Computed values

* hexagonal AuInSn₂ (P6̄m2, No. 187): DFT-r2SCAN lattice constant a 4.410 Å, lattice constant c 12.33 Å, density 8.783 g/cm³, mean distance to the nearest neighbour 2.909 Å